GaInCu2Se2Te2 [C2], (100)-oriented surface, 14.7 Å thick layer; PBEsol; surface energy per unit area: 0.58 J/m2